Calculated properties

Q: What does TASK give for AuCu3-type YIn3 (remark: not checked against measurements)?
A: The G/A (ballistic) across (001) is 0.677 ×10¹⁵ S/m², the G/A (ballistic) across (110) is 0.674 ×10¹⁵ S/m², the G/A (ballistic) across (111) is 0.663 ×10¹⁵ S/m² and the average Sharvin conductance per unit area over all plane orientations is 0.675 ×10¹⁵ S/m².

Q: What does DFT-r2SCAN give for interfacial Co in the Cu(111)/bcc-Ta(110) coincidence-lattice supercell (areal solute density 1/0.78 nm⁻², commensurate 14:10 surface cells, θ = 10.2°, ε(Ta) = 3.1%, -2.7%) (remark: not checked against measurements; an idealized interface, with no sites tried inside the Ta; the conductor would break within itself first)?
A: The FS segregation energy on the Ta side of the fracture (reference: substitutional solute in bulk Cu, negative = bound) is -0.26 eV.

Task: estimate the DFT-HSE06 result for the (201)[010] STGB in rutile TiO2 (remark: from thin grains and few k-points, so it can be tenths of an eV off; the two grains' band edges are offset, which narrows the gap; may depend on the cell's size).
Answer: calculated E_gap 2.86 eV, highest occupied level relative to the bulk VBM -0.10 eV and lowest unoccupied level measured from the bulk CBM 0.11 eV

Q: What does optB88-vdW//rev-vdW-DF2 give for SiOH adsorbed on Ru/Si-terminated CsCl-type RuSi(110) (remark: the same calculation in rev-vdW-DF2 missed its lab check)?
A: The reaction energy to form it from the gases H2O, SiH4 and H2 is -1.45 eV.